Computed values

At the DFT-PBEsol level, monoclinic BeTlBr₃ (space group C2/m, monoclinic) shows a calculated energy gap of 3.4 eV. According to DFT-PBEsol, the (1 1 0) face of tetragonal CaSn₂S₃ (space group I4/mmm, tetragonal) (5.7 Å slab) has a calculated energy gap of 1.6 eV. At the DFT-HSE06 level, the (112̄0) face of trigonal NaLiCuF₆ (space group P312, trigonal) (7.5 Å slab) shows a calculated energy gap of 0.6 eV. At the DFT-HSE06 level, the (0 1 0) face of orthorhombic CdZn₂Te₃ (space group Imm2, orthorhombic) (6.6 Å slab) shows a calculated energy gap of 2.3 eV. At the DFT-HSE06 level, the (0 0 1) face of orthorhombic WIr₂Al₈ (space group Immm, orthorhombic) (11.0 Å slab) shows a calculated energy gap of 0.0 eV. At the DFT-HSE06 level, the (1 0 0) face of tetragonal Ag₈Ge (space group I4/mmm, tetragonal) (8.6 Å slab) shows a calculated energy gap of 0.0 eV. According to DFT-r2SCAN, monoclinic In₄Pb₃GeTe₄ (space group Pm, monoclinic) has a calculated energy gap of 0.0 eV. According to DFT-r2SCAN, a two-dimensional (2D) nanosheet of monoclinic WMo₄S₁₀ (space group Cm, monoclinic) (N = 2 layers) has a calculated energy gap of 1.3 eV. Measurements on Mo0.8W0.2S2 (alloy) find an optical gap of 1.82 eV (direct, exfoliated monolayer, photoluminescence gap). At the r2SCAN50 level, orthorhombic Ca₂HgO₃ (space group Immm, orthorhombic) shows a calculated energy gap of 4.6 eV. According to DFT-HSE06, the (112̄0) face of rhombohedral InGa₄AsSb₄ (space group R3m, rhombohedral) (4.3 Å slab) has a calculated energy gap of 1.7 eV. At the DFT-r2SCAN level, the (11-20) surface of SrLaZn2Si2 (space group P-3m1) (10.5 Å film) shows a calculated energy gap of 0.0 eV. At the DFT-HSE06 level, TiRu2Ge (space group Fm-3m) shows a calculated energy gap of 0.7 eV.